Computed values

PBE gives LaPt3Be2 in P6/mmm a volume of 15.8 Å³/atom.